Simulation summary

At the r2SCAN meta-GGA level, Mg3ZnO4 (Cm) shows a largest longitudinal component of the piezoelectric stress tensor in any direction of 1.70 C/m², a maximum longitudinal piezoelectric coefficient d_33* of 23.3 pC/N, a maximum shear piezoelectric charge constant of 27.2 pC/N, an absolute value of the hydrostatic piezoelectric charge coefficient of 4.2 pC/N, a maximum longitudinal piezoelectric voltage coefficient g_33* of 201 mV m/N and a max. thickness-mode k² of 22.6 %. At the r2SCAN meta-GGA level, ScAuGe (F-43m) shows a largest longitudinal component of the piezoelectric stress tensor in any direction of 0.60 C/m², a maximum longitudinal piezoelectric coefficient d_33* of 4.8 pC/N, a maximum shear piezoelectric charge constant of 8.4 pC/N, an absolute value of the hydrostatic piezoelectric charge coefficient of 0.0 pC/N, a maximum longitudinal piezoelectric voltage coefficient g_33* of 25.9 mV m/N and a max. thickness-mode k² of 1.0 %. At the r2SCAN meta-GGA level, ZnGa2Se2S2 (P1) shows a largest longitudinal component of the piezoelectric stress tensor in any direction of 0.13 C/m², a maximum longitudinal piezoelectric coefficient d_33* of 1.6 pC/N, a maximum shear piezoelectric charge constant of 3.0 pC/N, an absolute value of the hydrostatic piezoelectric charge coefficient of 0.4 pC/N, a maximum longitudinal piezoelectric voltage coefficient g_33* of 20.0 mV m/N and a max. thickness-mode k² of 0.2 %. At the r2SCAN meta-GGA level, Dy3CuSiS7 (P6_3) shows a largest longitudinal component of the piezoelectric stress tensor in any direction of 1.51 C/m², a maximum longitudinal piezoelectric coefficient d_33* of 29.7 pC/N, a maximum shear piezoelectric charge constant of 33.2 pC/N, an absolute value of the hydrostatic piezoelectric charge coefficient of 6.6 pC/N, a maximum longitudinal piezoelectric voltage coefficient g_33* of 147 mV m/N and a max. thickness-mode k² of 13.9 %. At the r2SCAN meta-GGA level, BaLa4Si3O13 (P6_3) shows a largest longitudinal component of the piezoelectric stress tensor in any direction of 0.21 C/m², a maximum longitudinal piezoelectric coefficient d_33* of 2.1 pC/N, an absolute value of the hydrostatic piezoelectric charge coefficient of 0.1 pC/N, a maximum longitudinal piezoelectric voltage coefficient g_33* of 11.9 mV m/N, a max. thickness-mode k² of 0.1 % and a largest thickness-shear coupling k² of 0.7 %. According to r2SCAN meta-GGA, Pr4O4Se3 (Amm2) has a largest longitudinal component of the piezoelectric stress tensor in any direction of 1.03 C/m², an absolute value of the hydrostatic piezoelectric charge coefficient of 0.6 pC/N, a maximum longitudinal piezoelectric voltage coefficient g_33* of 171 mV m/N, a max. thickness-mode k² of 4.1 %, a largest thickness-shear coupling k² of 35.9 % and a highest transverse thin-film piezoelectric coefficient e_31,f of 2.29 C/m². At the r2SCAN meta-GGA level, PtGeS (Pca2_1) shows a largest longitudinal component of the piezoelectric stress tensor in any direction of 0.27 C/m², a maximum longitudinal piezoelectric coefficient d_33* of 1.6 pC/N, a maximum shear piezoelectric charge constant of 2.9 pC/N, an absolute value of the hydrostatic piezoelectric charge coefficient of 0.1 pC/N, a maximum longitudinal piezoelectric voltage coefficient g_33* of 8.2 mV m/N and a max. thickness-mode k² of 0.1 %. According to r²SCAN+rVV10 and r²SCAN, BaSn3S4 (Pm) has a largest longitudinal component of the piezoelectric stress tensor in any direction of 0.45 C/m², a maximum longitudinal piezoelectric coefficient d_33* of 10.6 pC/N, a maximum shear piezoelectric charge constant of 30.0 pC/N, an absolute value of the hydrostatic piezoelectric charge coefficient of 6.9 pC/N, a maximum longitudinal piezoelectric voltage coefficient g_33* of 68.8 mV m/N and a max. thickness-mode k² of 2.3 %.